{"formula": "Ge2As2O7", "sg": "P-1", "xc": "HSE06 hybrid DFT", "cell volume per atom [Å^3/atom]": 18.2}
{"formula": "V2Ru3In", "sg": "P-3m1", "xc": "r2SCAN meta-GGA", "cell volume per atom [Å^3/atom]": 14.4}
{"formula": "InGa3O6", "sg": "Cm", "xc": "r2SCAN meta-GGA", "cell volume per atom [Å^3/atom]": 11.7}
{"formula": "BaPbOTe", "sg": "Pnma", "xc": "r²SCAN+rVV10", "cell volume per atom [Å^3/atom]": 28.8}
{"formula": "Ca2Mg3Ag9", "sg": "C222", "xc": "r2SCAN meta-GGA", "cell volume per atom [Å^3/atom]": 20.0}
{"formula": "Ti7VO8(SO4)8", "sg": "P1", "xc": "r2SCAN meta-GGA", "cell volume per atom [Å^3/atom]": 13.3}
{"formula": "chalcopyrite LiGaTe2", "sg": "I-42d", "xc": "HSE06 hybrid DFT", "cell volume per atom [Å^3/atom]": 30.0}
{"formula": "Dy6Co2Sn", "sg": "Immm", "xc": "r²SCAN+rVV10", "cell volume per atom [Å^3/atom]": 24.5}
{"formula": "Ti2TaC2", "sg": "C2/c", "xc": "GGA-PBEsol", "cell volume per atom [Å^3/atom]": 12.2}
{"formula": "Ti2GeC MAX phase", "sg": "P6_3/mmc", "xc": "r²SCAN+rVV10", "cell volume per atom [Å^3/atom]": 13.2}
{"formula": "IrZn7Ge8As12P4", "sg": "P1", "xc": "HSEsol", "cell volume per atom [Å^3/atom]": 21.4}
{"formula": "Ti4Hg2N", "sg": "Fd-3m", "xc": "r²SCAN+rVV10", "cell volume per atom [Å^3/atom]": 15.5}